## alpha-Al₂O₃ (R-3c), magnesium–hafnium complex (Mg(Al)–Hf(Al)), charge +1, spin 1/2, about C1 symmetry, nucleus: O with 3 Al at 1.84 to 2.02 Å and 1 Mg at 2.36 Å, with the most spin
DD-PBE0 on HSE06 geometries results
isotropic ¹⁷O hyperfine coupling a: -57.0 MHz
axial ¹⁷O hyperfine coupling b (A∥ = a + 2b): -103 MHz
quadrupole coupling eQVzz/h of ¹⁷O: -11.3 MHz
net spin on the atom (in its Voronoi cell): 0.653 electrons

## baddeleyite (ZrO₂), substitutional nickel impurity at the zirconium site (Ni(Zr)), charge +2, spin 1, about C1 symmetry, nucleus: O with 3 Zr at 2.03 to 2.21 Å, 2.79 Å from the atom with the most spin
DD-PBE0 on HSE06 geometries results
remark: a lower, rearranged state exists
isotropic ¹⁷O hyperfine coupling a: -4.00 MHz
axial ¹⁷O hyperfine coupling b (A∥ = a + 2b): -3.77 MHz
net spin on the atom (in its Voronoi cell): 0.045 electrons

## m-HfO₂, niobium–barium complex (Nb(Hf)–Ba(Hf)), charge 0, spin 1/2, about C1 symmetry, nucleus: O with 1 O at 2.04 Å and 4 Hf at 2.13 to 2.77 Å, with the most spin
DD-PBE0 on HSE06 geometries results
remark: this charge is never the stable one
isotropic ¹⁷O hyperfine coupling a: -79.3 MHz
axial ¹⁷O hyperfine coupling b (A∥ = a + 2b): -86.9 MHz
quadrupole coupling eQVzz/h of ¹⁷O: -7.42 MHz
net spin on the atom (in its Voronoi cell): 0.527 electrons